tetragonal PbTiO3 in P4mm, interstitial W by r2SCAN (remark: the guest may have taken a host atom's site; this charge state isn't settled) => Q_Bader(W), q = +6 3.13 e, Q_Bader(W), q = +5 3.01 e, Q_Bader(W), q = +3 2.76 e
W on Zr's site in free-standing monolayer 1T-ZrS2 by HSE06 (remark: such sites, shapes and spins missed their lab check) => W Bader charge, charge state 0 1.74 e, total spin magnetisation (q = -1) 3 μB, separation between the W atom and its closest neighbour, S, for q = -1 2.51 Å, W Bader charge, charge state -1 1.54 e